BN3Zr4 (Pm-3m, #221), (100) slab / r2SCAN / ΔE_CO* (r2SCAN): -1.485 eV
B2Ru5TaZr2 (P4/mbm, #127), (110) slab, slab: large / r2SCAN / ΔE_CO* (r2SCAN): -3.012 eV
PrRh2Sn4 (Pnma), (100) surface, slab: large / r2SCAN / ΔE_CO* (r2SCAN): -1.222 eV
OTi3 (P-31c, #163), (11-22) slab / r2SCAN / ΔE_CO* (r2SCAN): -3.727 eV
Fe5Ni7 (C2/m), (312) surface / r2SCAN / ΔE_CO* (r2SCAN): -1.58 eV
OTi6 (P-31c, #163) / r2SCAN (remark: −4.47 eV on another face) / ΔE_CO* (r2SCAN): -3.838 eV
N5Ti8 (P-4m2, #115) / r2SCAN (remark: −4.75 eV on another face) / ΔE_CO* (r2SCAN): -3.67 eV
Pd4Si2Sr (P42/mnm, #136) / r2SCAN (remark: −1.39 eV on another face) / ΔE_CO* (r2SCAN): -1.686 eV
Pt2Ge3 (Pnma), (410) surface / r2SCAN / ΔE_CO* (r2SCAN): -1.197 eV
BCNiZr (P4/nmm, #129), (001) slab / r2SCAN / ΔE_CO* (r2SCAN): -1.17 eV
BeRu4Si3 (I4/mmm, #139) / r2SCAN (remark: −2.16 eV and −2.07 eV on other faces) / ΔE_CO* (r2SCAN): -0.894 eV
GaGeTi6 (P-6m2, #187) / r2SCAN (remark: −4.58 eV on another face) / ΔE_CO* (r2SCAN): -3.149 eV
GePd2Zr (P63/mmc, #194), slab: large / r2SCAN (remark: −1.57 eV and −2.46 eV on other faces) / ΔE_CO* (r2SCAN): -2.33 eV
N3Sn2Ti5 (R-3m, #166), (01-12) slab, slab: large / r2SCAN / ΔE_CO* (r2SCAN): -1.407 eV
Pt4Tm3 (R-3, #148), (0001) slab, slab: large / r2SCAN / ΔE_CO* (r2SCAN): -1.936 eV
Mn3Pt5 (Cmmm, #65), (221) slab / r2SCAN / ΔE_CO* (r2SCAN): -1.621 eV